Simulation summary

Ge_As in In3AlAs4 [P-43m] (ordered structure, atoms exchanged with the bulk elements) was studied in HSE06 (remark: not converged with the cell's size; not checked against measurements), where its formation energy at the VBM for charge state 0 equals 1.95 eV. Within r²SCAN, P_As at the (111) CTB in indium arsenide [F-43m] (ortho-twin, in the 0 charge state) (remark: not checked against measurements) is found to have a segregation energy at the site closest to the fault plane (negative = bound) of 0.002 eV, a segregation energy at the lowest-energy site near the fault (negative = bound) of -0.001 eV and a Δγ per 1% of sites (dilute random solution estimate) of 0.0 mJ/m².